DFT results

With HSE06 ΔSCF on r2SCAN+rVV10 geometries, we obtain for an F atom (bonded to C, and to Zr of the surface) of intact adsorbed octafluorocyclobutane on hydroxylated monoclinic ZrO₂(1̄11) surface (4.5 bridging OH/nm²) (adsorbate coverage of 0.75 per nm²) (remark: not checked against measurements) a F 1s XPS chemical shift referenced to the F atom bonded to C in the free C₄F₈ molecule of -0.77 eV.
With RPBE, we obtain for Mg replacing Si at the coincidence-lattice interface between Si-terminated CoSi₂(111) and β-Si₃N₄(0001) (area per solute 0.49 nm², supercell with 4:1 surface cells, rotation angle 0°, in-plane strains in Si₃N₄ of -1.2% and -1.2%) (remark: the same calculation in r2SCAN missed its lab check; an idealized interface, with no sites tried inside the Si3N4; depends on the coverage, as the cell is narrow; the fracture surfaces are metastable; includes a transfer of charge that parted faces wouldn't have) a change in ideal work of separation per segregant atom, Rice-Wang thermodynamic model, segregant on the Si₃N₄ fracture surface (negative if embrittling) of -0.83 eV.
With optB86b-vdW on r2SCAN geometries, we obtain for an yttrium-for-tungsten substitution in W₂C (P3̄1m) (remark: not checked against measurements) an Y impurity formation energy, referenced to bulk Y and bulk W of 0.09 eV.
With LAK on r2SCAN geometries, we obtain for a Ga atom (neighbours O at 1.89, 1.92, 1.96 and 2.01 Å; H at 1.67 Å; nearest metal In at 3.13 Å; 1.67 Å from the defect) at interstitial H (charge -1; as H on metal; nearest metals Ga at 1.7 Å, In at 1.9 Å, Ga at 2.8 Å, Ga at 3.0 Å and Ga at 3.0 Å) in amorphous mixed oxide of indium, gallium and zinc in the atomic proportions 2:3:1 (remark: such values missed their lab check; a learned potential made the glass; usually not the lowest form at this charge) a C_Q (e²qQ/h) of ⁷¹Ga of -21.7 MHz and an electric field gradient asymmetry parameter of 0.36.